Simulation summary

HSE06 predicts that tetragonal Hg3BeSe4 (I-42m) has a net magnetic moment μ of 0.00 μB per atom.
r2SCAN gives orthorhombic Cu3AsSe4 (Pmn2_1) a net magnetic moment μ of 0.00 μB per atom.
r2SCAN gives tetragonal KNaLaTaO5 (P4/nmm) a net magnetic moment μ of 0.00 μB per atom.
r2SCAN predicts that orthorhombic YSc2Sb (Cmcm) has a net magnetic moment μ of 0.00 μB per atom.
r2SCAN gives rhombohedral Cd17Tl2 (R-3m) a net magnetic moment μ of 0.00 μB per atom.
r2SCAN gives monoclinic BiRuO4 (C2/c) a net magnetic moment μ of 0.00 μB per atom.
r2SCAN gives monoclinic Ni7Si3 (C2/m) a net magnetic moment μ of 0.00 μB per atom.
r2SCAN predicts that trigonal CaCd2As2 (P-3m1) has a net magnetic moment μ of 0.00 μB per atom.
r2SCAN predicts that VW (Cmmm) has a net magnetic moment μ of 0.00 μB per atom.
r2SCAN+rVV10 predicts that orthorhombic CsMgAlF6 (Imma) has a net magnetic moment μ of 0.00 μB per atom.
r2SCAN+rVV10 gives monoclinic Bi3InTe4 (Pm) a net magnetic moment μ of 0.00 μB per atom.
r2SCAN predicts that orthorhombic MgB2O4 (Pbcn) has a net magnetic moment μ of 0.00 μB per atom.
r2SCAN+rVV10 gives BaSrBiInO6 (F-43m) a net magnetic moment μ of 0.00 μB per atom.
r2SCAN+rVV10 predicts that hexagonal LaVGe3 (P6_3/mmc) has a net magnetic moment μ of 0.00 μB per atom.
r2SCAN+rVV10 predicts that Ca2ZrN2 (P-3m1) has a net magnetic moment μ of 0.00 μB per atom.
r2SCAN+rVV10 gives monoclinic LiLa3Ti4O12 (Cm) (remark: the magnetic order is undecided) a net magnetic moment μ of 0.00 μB per atom.